First-principles data

At the r2SCAN level, HfN3Y2 (I4/mmm) shows a bulk resistivity at room temperature of 17.9 micro-ohm cm.